| Compound | Symmetry | Method | Remark | Formation enthalpy [eV/atom] |
|---|---|---|---|---|
| Lu₃CaSe₄ | Cmmm | GGA-PBEsol | - | -1.72 |
| W₃TaS₂Se₆ | P6̄m2 | r²SCAN+D3(BJ) | doubtful: it includes the strain energy of another functional's geometry | -0.77 |
| AuTiB | P3̄m1 | r²SCAN | - | -0.70 |
| V6GaFe | Pm-3 | RPA@r²SCAN | - | -0.18 |
| BaHSeBr | P6₃mc | GGA-PBEsol | - | -1.36 |
| AlAu₂LaO₄ | C2/m | r²SCAN | - | -2.09 |
| La₂Mg₂Sb₂N | I4/mmm | r²SCAN+D3(BJ)-ATM | - | -1.19 |
| ScLa₄SbSe₂ | P2/m | AM05 | doubtful: it includes the strain energy of another functional's geometry | -1.05 |
| CuBi₃SiSe₇ | P6₃ | WC | doubtful: it includes the strain energy of another functional's geometry | -0.33 |
| GeC₂N₄ | Pn3̄m | WC | - | 0.33 |
| Sr₃Ga₃Ge₂TaO₁₄ | P321 | WC | doubtful: it includes the strain energy of another functional's geometry | -2.45 |
| Sn₃Rb₂Te₅ | C2/m | GGA-PBEsol | - | -0.49 |
| Hf₂CuZnO₆ | R3 | rMS-RPBEl | doubtful: it includes the strain energy of another functional's geometry | -2.20 |
| SnCoCuS₄ | Imma | AM05 | doubtful: it includes the strain energy of another functional's geometry | -0.37 |
| Bi₃AuPd₄Ba₂ | P4̄m2 | r²SCAN+SOC | - | -0.62 |
| Pb2ZnSTe2 | I4/mmm | SevenNet-0 (machine-learned potential) | - | -0.34 |